First-principles data

crystal, symmetry, system, method, remark, result
ordered Mg0.25Cd0.5Zn0.25O, "Cm, #8", -, LDA, -, calculated width of the largest electronic gap close to EF 0.478 eV; calculated occupied-unoccupied gap 0.478 eV
CaO3Pd, "P6322, #182", "Na replacing Ca, site fraction 1/6", DSH, "doubtful: the k-mesh, or the interpolation on it, may be too coarse", calculated width of the largest electronic gap close to EF 3.648 eV
SrBi2O4, R-3m, "Sn substituting for Bi, 1 in 8", rVV10, "doubtful: the moment doesn't fit the electron count, so bands are partly filled on this k-mesh", calculated width of the largest electronic gap close to EF 0.575 eV; calculated occupied-unoccupied gap 0.000 eV
Sc3In3Al2N8, P3m1, -, HSE06, -, calculated width of the largest electronic gap close to EF 2.814 eV; calculated occupied-unoccupied gap 2.814 eV